Calculated properties

* HN(CH3)2 adsorbed on Hf/N-terminated HfN(100): rev-vdW-DF2 (remark: this method missed its lab check on binding energies; the program warned about an electronic state) harmonic free energy of adsorption at 10 Pa (200 °C) 0.07 eV, harmonic free energy of adsorption at 10 Pa (300 °C) 0.32 eV, harmonic free energy of adsorption at 10 Pa (400 °C) 0.57 eV
* AlCl adsorbed on Al-terminated theta-CuAl2(001): r2SCAN+rVV10//rev-vdW-DF2 (remark: the same calculation in rev-vdW-DF2 missed its lab check on binding energies) harmonic free energy of adsorption at 10 Pa (200 °C) -0.81 eV, harmonic free energy of adsorption at 10 Pa (300 °C) -0.57 eV, harmonic free energy of adsorption at 10 Pa (400 °C) -0.34 eV
* Ru(PhEt)(chd) adsorbed on Ru(10-11), PhEt: ethylbenzene, chd: 1,3-cyclohexadiene: rev-vdW-DF2 (remark: this method missed its lab check on binding energies) harmonic free energy of adsorption at 10 Pa (200 °C) -0.78 eV, harmonic free energy of adsorption at 10 Pa (300 °C) -0.49 eV, harmonic free energy of adsorption at 10 Pa (400 °C) -0.20 eV
* N2 adsorbed on the Ir(211) surface: optB88-vdW//rev-vdW-DF2 (remark: the same calculation in rev-vdW-DF2 missed its lab check on binding energies) harmonic free energy of adsorption at 10 Pa (200 °C) 0.14 eV, harmonic free energy of adsorption at 10 Pa (300 °C) 0.36 eV, harmonic free energy of adsorption at 10 Pa (400 °C) 0.58 eV
* SiBr3Cl* on Si-terminated Mo3Si(110): optB88-vdW//rev-vdW-DF2 (remark: the same calculation in rev-vdW-DF2 missed its lab check on binding energies) harmonic free energy of adsorption at 10 Pa (200 °C) 0.60 eV, harmonic free energy of adsorption at 10 Pa (300 °C) 0.85 eV, harmonic free energy of adsorption at 10 Pa (400 °C) 1.11 eV
* SiHF3 adsorbed on Si-terminated NbSi2(10-12): rev-vdW-DF2 (remark: this method missed its lab check on binding energies; some starts fell apart, so it may be short-lived) harmonic free energy of adsorption at 10 Pa (200 °C) 0.86 eV, harmonic free energy of adsorption at 10 Pa (300 °C) 1.08 eV, harmonic free energy of adsorption at 10 Pa (400 °C) 1.29 eV
* CH2CCH2 adsorbed on the Mo(321) surface: optB88-vdW//rev-vdW-DF2 (remark: the same calculation in rev-vdW-DF2 missed its lab check on binding energies) harmonic free energy of adsorption at 10 Pa (200 °C) -1.55 eV, harmonic free energy of adsorption at 10 Pa (300 °C) -1.27 eV, harmonic free energy of adsorption at 10 Pa (400 °C) -1.00 eV
* SiCl4* on Si-terminated TaSi2(10-12): r2SCAN+rVV10//rev-vdW-DF2 (remark: the same calculation in rev-vdW-DF2 missed its lab check on binding energies) harmonic free energy of adsorption at 10 Pa (200 °C) 0.75 eV, harmonic free energy of adsorption at 10 Pa (300 °C) 0.98 eV, harmonic free energy of adsorption at 10 Pa (400 °C) 1.21 eV
* RhCl3 adsorbed on the Rh(211) surface: r2SCAN+rVV10//rev-vdW-DF2 (remark: the same calculation in rev-vdW-DF2 missed its lab check on binding energies; some starts fell apart, so it may be short-lived; the slab's lower magnetic state isn't used) harmonic free energy of adsorption at 10 Pa (200 °C) -5.27 eV, harmonic free energy of adsorption at 10 Pa (300 °C) -4.98 eV, harmonic free energy of adsorption at 10 Pa (400 °C) -4.70 eV
* F* on Si-terminated tetragonal MoSi2(112): optB88-vdW//rev-vdW-DF2 (remark: the same calculation in rev-vdW-DF2 missed its lab check on binding energies) harmonic free energy of adsorption at 10 Pa (200 °C) -4.58 eV, harmonic free energy of adsorption at 10 Pa (300 °C) -4.37 eV, harmonic free energy of adsorption at 10 Pa (400 °C) -4.16 eV
* CH3NCH2 adsorbed on Si-terminated TiSi(210) (axes b < c < a): rev-vdW-DF2 (remark: this method missed its lab check on binding energies) harmonic free energy of adsorption at 10 Pa (200 °C) -0.36 eV, harmonic free energy of adsorption at 10 Pa (300 °C) -0.08 eV, harmonic free energy of adsorption at 10 Pa (400 °C) 0.19 eV
* AlH2Cp adsorbed on Al/Ir-terminated IrAl(110): r2SCAN+rVV10//rev-vdW-DF2 (remark: the same calculation in rev-vdW-DF2 missed its lab check on binding energies; a bond is so stretched that an adsorbate may be little more than its pieces) harmonic free energy of adsorption at 10 Pa (200 °C) -3.20 eV, harmonic free energy of adsorption at 10 Pa (300 °C) -2.89 eV, harmonic free energy of adsorption at 10 Pa (400 °C) -2.58 eV
* CH3OH on Al/Co-terminated CoAl(110): rev-vdW-DF2 (remark: this method missed its lab check on binding energies) harmonic free energy of adsorption at 10 Pa (200 °C) 0.54 eV, harmonic free energy of adsorption at 10 Pa (300 °C) 0.76 eV, harmonic free energy of adsorption at 10 Pa (400 °C) 0.98 eV
* N(CH3)3 on Al/Rh-terminated RhAl(110): rev-vdW-DF2 (remark: this method missed its lab check on binding energies) harmonic free energy of adsorption at 10 Pa (200 °C) 0.25 eV, harmonic free energy of adsorption at 10 Pa (300 °C) 0.50 eV, harmonic free energy of adsorption at 10 Pa (400 °C) 0.74 eV
* SiH3Cl on Ni/Si-terminated NiSi(111): optB88-vdW//rev-vdW-DF2 (remark: the same calculation in rev-vdW-DF2 missed its lab check on binding energies) harmonic free energy of adsorption at 10 Pa (200 °C) 0.66 eV, harmonic free energy of adsorption at 10 Pa (300 °C) 0.87 eV, harmonic free energy of adsorption at 10 Pa (400 °C) 1.07 eV
* Si2Cl6 on Si-terminated C54-TiSi2(111): r2SCAN+rVV10//rev-vdW-DF2 (remark: the same calculation in rev-vdW-DF2 missed its lab check on binding energies) harmonic free energy of adsorption at 10 Pa (200 °C) 0.81 eV, harmonic free energy of adsorption at 10 Pa (300 °C) 1.07 eV, harmonic free energy of adsorption at 10 Pa (400 °C) 1.33 eV
* AlH2F on Al/Ni-terminated NiAl(110): optB88-vdW//rev-vdW-DF2 (remark: the same calculation in rev-vdW-DF2 missed its lab check on binding energies) harmonic free energy of adsorption at 10 Pa (200 °C) -0.64 eV, harmonic free energy of adsorption at 10 Pa (300 °C) -0.38 eV, harmonic free energy of adsorption at 10 Pa (400 °C) -0.12 eV
* F* on Si-terminated Mo5Si3(110) (* = surface-bound atom): rev-vdW-DF2 (remark: this method missed its lab check on binding energies) harmonic free energy of adsorption at 10 Pa (200 °C) -4.03 eV, harmonic free energy of adsorption at 10 Pa (300 °C) -3.82 eV, harmonic free energy of adsorption at 10 Pa (400 °C) -3.61 eV
* SiCl2 adsorbed on Si-terminated tetragonal WSi2(112): RPBE//rev-vdW-DF2 (remark: the same calculation in rev-vdW-DF2 missed its lab check on binding energies) harmonic free energy of adsorption at 10 Pa (200 °C) -0.14 eV, harmonic free energy of adsorption at 10 Pa (300 °C) 0.12 eV, harmonic free energy of adsorption at 10 Pa (400 °C) 0.38 eV
* CO* on Al-terminated Al3Ta(110): optB88-vdW//rev-vdW-DF2 (remark: the same calculation in rev-vdW-DF2 missed its lab check on binding energies) harmonic free energy of adsorption at 10 Pa (200 °C) 0.25 eV, harmonic free energy of adsorption at 10 Pa (300 °C) 0.48 eV, harmonic free energy of adsorption at 10 Pa (400 °C) 0.71 eV
* RuO2/RuSi(110) (CsCl-type, Ru/Si-terminated): optB88-vdW//rev-vdW-DF2 (remark: the same calculation in rev-vdW-DF2 missed its lab check on binding energies; the surface itself rearranges) harmonic free energy of adsorption at 10 Pa (200 °C) -3.96 eV, harmonic free energy of adsorption at 10 Pa (300 °C) -3.67 eV, harmonic free energy of adsorption at 10 Pa (400 °C) -3.39 eV
* AlH2F* on Al-terminated Al3Ti(110): rev-vdW-DF2 (remark: this method missed its lab check on binding energies) harmonic free energy of adsorption at 10 Pa (200 °C) -0.55 eV, harmonic free energy of adsorption at 10 Pa (300 °C) -0.29 eV, harmonic free energy of adsorption at 10 Pa (400 °C) -0.03 eV
* ScCp3 adsorbed on Al/Sc-terminated Al3Sc(111): r2SCAN+rVV10//rev-vdW-DF2 (remark: the same calculation in rev-vdW-DF2 missed its lab check on binding energies) harmonic free energy of adsorption at 10 Pa (200 °C) -0.12 eV, harmonic free energy of adsorption at 10 Pa (300 °C) 0.16 eV, harmonic free energy of adsorption at 10 Pa (400 °C) 0.43 eV
* CO adsorbed on Co/Si-terminated CoSi(100): rev-vdW-DF2 (remark: this method missed its lab check on binding energies) harmonic free energy of adsorption at 10 Pa (200 °C) -0.92 eV, harmonic free energy of adsorption at 10 Pa (300 °C) -0.69 eV, harmonic free energy of adsorption at 10 Pa (400 °C) -0.46 eV
* CH3 adsorbed on W(110): r2SCAN+rVV10//rev-vdW-DF2 (remark: the same calculation in rev-vdW-DF2 missed its lab check on binding energies) harmonic free energy of adsorption at 10 Pa (200 °C) -1.52 eV, harmonic free energy of adsorption at 10 Pa (300 °C) -1.27 eV, harmonic free energy of adsorption at 10 Pa (400 °C) -1.03 eV
* BH2N(C(CH3)(NCH(CH3)2))(CH(CH3)2)/Cu(111) adsorption system: optB88-vdW//rev-vdW-DF2 (remark: the same calculation in rev-vdW-DF2 missed its lab check on binding energies) harmonic free energy of adsorption at 10 Pa (200 °C) 0.41 eV, harmonic free energy of adsorption at 10 Pa (300 °C) 0.73 eV, harmonic free energy of adsorption at 10 Pa (400 °C) 1.05 eV
* CH3CHCHC(CH3)O on Co/Si-terminated CoSi2(110): optB88-vdW//rev-vdW-DF2 (remark: the same calculation in rev-vdW-DF2 missed its lab check on binding energies) harmonic free energy of adsorption at 10 Pa (200 °C) -0.67 eV, harmonic free energy of adsorption at 10 Pa (300 °C) -0.35 eV, harmonic free energy of adsorption at 10 Pa (400 °C) -0.04 eV
* Al(CH3CH(CH2)CH3)2Cp adsorbed on Al-terminated RuAl(100): optB88-vdW//rev-vdW-DF2 (remark: the same calculation in rev-vdW-DF2 missed its lab check on binding energies) harmonic free energy of adsorption at 10 Pa (200 °C) -0.38 eV, harmonic free energy of adsorption at 10 Pa (300 °C) -0.04 eV, harmonic free energy of adsorption at 10 Pa (400 °C) 0.29 eV
* cyclo[CH(SiH3)CHCHCHCH]/δ-Ni2Si(100), Ni-terminated (axes b < a < c): RPBE//rev-vdW-DF2 (remark: the same calculation in rev-vdW-DF2 missed its lab check on binding energies) harmonic free energy of adsorption at 10 Pa (200 °C) -0.10 eV, harmonic free energy of adsorption at 10 Pa (300 °C) 0.21 eV, harmonic free energy of adsorption at 10 Pa (400 °C) 0.52 eV